According to PBE+D3, Sn2PbSi (space group No. 25) (+0.75% strain applied along the [010] axis) (remark: doubtful) has a density of states within about 0.2 eV of the Fermi level of 0.089 states/eV per atom.

At the DFT (PBEsol) level, ordered In0.5Ga0.5P0.5As0.5 (space group No. 24) (-1% strain applied along the [010] axis) shows a longest distance from Ga to its first shell of neighbours of 2.471 Å and a mean transverse strain of 0.338 %.

At the hybrid DFT (HSE06) level, ordered Sb2Te0.75Se2.25 (space group No. 6) (+0.5% strain applied along the [010] axis) shows a calculated smallest direct gap of 0.909 eV.

According to SevenNet-0 (machine-learned potential), Pt10Zn3Sn3 (space group No. 38) (under biaxial strain of -1.2% in the (100) plane) has an energy relative to the unstrained cell of 1.338 meV/atom and a mean in-plane stress, positive in tension of -1.095 GPa.